| Compound | Space group | Functional | Wavelength of the dip in reflectivity [nm] | dip reflectance [%] |
|---|---|---|---|---|
| La2Ag7Al3 | P2/m | r²SCAN | 390 | 38 |
| ordered Sr0.5Ca0.5Ir | Amm2 | r²SCAN | 630 | 35 |
| Ti3NbMn | C2/m | r²SCAN | 400 | 56 |
| BaNi2Ga | R-3m | r²SCAN | 570 | 47 |
| InTaSe2 | P-6m2 | r²SCAN | 650 | 32 |
| CrRh4Ir | Cmmm | r²SCAN | 390 | 71 |
| CaSc5Pt6 | Cmmm | r²SCAN | 400 | 19 |
| Zr2PtCu | P21/m | r²SCAN | 460 | 41 |
| W2RuIr5 | Amm2 | r²SCAN | 610 | 56 |
| Sc4Ir3Ag | P4/mmm | r²SCAN | 400 | 32 |
| Sr2ZnGa3Ge4 | P-4m2 | r²SCAN | 530 | 55 |
| LaScZn2Ga2 | P-3m1 | r²SCAN | 410 | 43 |
| TiNbMoMn | F-43m | r²SCAN | 450 | 52 |
| In2Sn2Bi | I4/mmm | r²SCAN+rVV10 | 690 | 78 |
| Sc4Pd3Au2 | C2/m | r²SCAN | 480 | 35 |
| ordered Mg0.75Zn0.25Ag3 | P4/mmm | r²SCAN | 450 | 52 |
| Ba2RhGa3 | P63/mmc | r²SCAN | 510 | 41 |
| HfTi2C | R-3m | r²SCAN | 520 | 39 |
| W2Pd3Pt4 | C2/m | r²SCAN | 660 | 59 |
| Sc2BiTe | R3m | r²SCAN+rVV10 | 470 | 36 |
| Hf4CuZn | P4/mmm | r²SCAN | 660 | 49 |
| La6Ge3N2 | I4/mmm | r²SCAN | 740 | 36 |
| Y2MgPt2 | P4/mbm | r²SCAN | 460 | 43 |
| ZrInBi | I4/mmm | r²SCAN+rVV10 | 460 | 51 |
| ScAg3 | Pm-3n | r²SCAN | 420 | 41 |
| Hg3SnH4 | P-1 | r²SCAN | 520 | 52 |
| GdYbCd2 | Fm-3m | r²SCAN | 400 | 43 |
| MnNiRuSn | F-43m | r²SCAN | 420 | 40 |
| UPuN2 | R-3m | r²SCAN | 630 | 41 |
| Ba4Zn6F19 | I23 | r²SCAN | 730 | 0.0 |
| Ca3Ag4Ge4 | Immm | r²SCAN | 620 | 32 |
| ScZrFeRh | P4mm | r²SCAN | 440 | 46 |